| Compound | Symmetry | Functional | Remark | E_form [eV per atom] |
|---|---|---|---|---|
| SnGeSi₁₄ | P4̄2m | WC | doubtful: it includes the strain energy of another functional's geometry | 0.04 |
| In₂AgLiSe₄ | I4̄ | PBE+D3 | - | -0.68 |
| TiPdTe4 | P-3m1 | rev-vdW-DF2 | - | -0.48 |
| Hg2CdTe3 | Imm2 | PBE | - | -0.26 |